With PBE0-D3(BJ)/SMD//B3LYP-D4, we obtain for the aqueous-phase oxidation of GeH(SiH3)F-SiH3 (a cluster representing SiGe) at the Ge-Si bond by the HO2⁻ ion (3 extra explicit H2O, [etchant] = 1 M, multistep oxidation, not the lowest path found) (remark: this method missed its lab check; ωB97M-V's barriers for Ge and SiGe are far above those from measured etch rates) a Δ‡G at 25 °C (greatest increase from the reactants or any preceding local minimum) of 30.9 kJ mol⁻¹. Calculations on gas-phase negative ion formation via e⁻ + NbI2 → NbI + I⁻ with CCSD(T)//ωB97X-D3(BJ) (remark: not checked against measurements) yield a 0 K thermochemical limit for the reaction of 0.66 eV.